1. orthorhombic Ag<sub>2</sub>Ca<sub>3</sub> (Immm, #71): r2SCAN V/N 29.2 A^3/atom
2. orthorhombic LaN<sub>4</sub>NiZr<sub>2</sub> (Cmcm, #63): r2SCAN V/N 12.8 A^3/atom
3. triclinic LaNaO<sub>8</sub>Ru<sub>2</sub> (P1, #1): r2SCAN V/N 13.3 A^3/atom
4. orthorhombic MnRu<sub>5</sub>Zr<sub>6</sub> (Immm, #71): r2SCAN V/N 17.1 A^3/atom
5. LaAuZn2Al (Imm2): r2SCAN V/N 20.3 A^3/atom
6. CuAg2Au5 (I4/mmm): r2SCAN V/N 16.8 A^3/atom
7. SrMg2Br6 (P-31m): r2SCAN+rVV10 V/N 29.6 A^3/atom
8. orthorhombic Mo<sub>6</sub>W<sub>5</sub>Zr (Immm, #71): r2SCAN V/N 16.1 A^3/atom